First-principles data

| crystal | space group | theory | compression modulus [GPa] |
|---|---|---|---|
| AsB₄PSb₂ | Amm2 | PET-MAD-S 1.6+D3(BJ) (machine-learned potential) | 130 |
| S₈TiV₂W | Pmm2 | rVV10 | 52 |
| Ag2Si | Immm | PBEsol | 116 |
| CdNaSb | P4/nmm | PET-OMat-S (machine-learned potential) | 25 |